Calculated properties

Ag3 Hg3 O12 Sn4 [P$\bar{6}$2m, #189] by DFT-r2SCAN -> mass density 7.61 g/cc, signed distance to the hull of all other phases (positive above) 131 meV/atom, cohesive energy 3.62 eV per atom, DOS(E$_{F}$) 0.22 per eV per atom
Ge1 Ni1 Pt1 [Pnma, #62], (100) surface plane, spin-restricted by DFT-r2SCAN -> E$_{vac}$ − E$_{F}$ 4.95 eV
3C-SiC:NV⁻ (side C, back Sn, strain ε = (+0.5%, +0.5%, 0%)) by our DFT code (PBE, 216 sites) -> axial ZFS parameter 758.6 MHz, non-axial zero-field splitting parameter E 288 MHz, A$_{iso}$(¹³C, C1) 59.2 MHz
Ac1 Si2 [P6/mmm, #191], (11$\bar{2}$0) surface plane by DFT-PBE -> surface energy γ 0.64 J m-2
B3 Cl3 K1 [R$\bar{3}$, #148] by DFT-r2SCAN -> net spin moment 0.00 μB/atom
Be1 Ga2 I4 [P2$_{1}$, #4] by r2SCAN+rVV10 -> electron density-of-states effective mass 0.88 m_e, minimum directional electron effective mass 0.49 m_e, electron effective mass in the heaviest direction 0.56 m_e, energy separation to the next conduction band at the CBM 0.60 eV, hole DOS mass 1.36 m_e, hole effective mass in the lightest direction 0.79 m_e
LiMn2O4 [P2/m] by r2SCAN+U -> highest magnetic moment on any atom 3.26 Bohr magnetons, net magnetization 0.00 T, E(lowest non-FM order) − E(FM) -26 meV per magnetic atom
N5 Ta4 [I4/m, #87] by DFT-r2SCAN -> average volume per atom 11.2 Å3/atom
NV⁻ center in diamond under (+0.6, +0.6, 0)% strain by VASP (PBE) -> axial ZFS parameter 2872 MHz, non-axial zero-field splitting parameter E 0.551 MHz, A$_{iso}$(¹³C, C1) 92.9 MHz, ¹³C dipolar hyperfine coupling b at C1 26.5 MHz
Ir2 K1 Pa1 [Fm$\bar{3}$m, #225] by DFT-r2SCAN -> mass density 13.39 g/cc, signed distance to the hull of all other phases (positive above) 817 meV/atom, cohesive energy 5.24 eV per atom, DOS(E$_{F}$) 0.46 per eV per atom
LaPdSi [I41md] by DFT-PBEsol -> mass density 6.98 g/cc, DOS(E$_{F}$) 0.61 per eV per atom
Ca4Bi2Se [Cc] by r2SCAN+rVV10 -> mass density 5.25 g/cc, signed distance to the hull of all other phases (positive above) 37 meV/atom, cohesive energy 3.76 eV per atom
Nb1 Pd1 Si1 [Pnma, #62], H$_{\mathrm{i}}$ by DFT-r2SCAN -> binding energy for single-H insertion -0.39 eV, V(host + one H atom) − V(host) 2.5 Å³, M$_{tot}$(host cell + one H atom) − M$_{tot}$(host cell) 0.00 Bohr magnetons
Ru2 Sc1 Ti1 [Fm$\bar{3}$m, #225] by r2SCAN+rVV10 -> formation energy from the elements -0.70 eV per atom
fcc rhodium metal, (110) surface plane by DFT-PBE -> surface energy γ 2.43 J m-2
4H-SiC, doped with 10^18.7 cm⁻³ Al, grown at 1600 °C with anion share 1 by HSE06 defect energies in mass action -> log10 p (cm^-3) 17.57, log10(compensating charge concentration [cm^-3]) 13.58, supersaturation (μ − μ$_{sat}$) -0.538 eV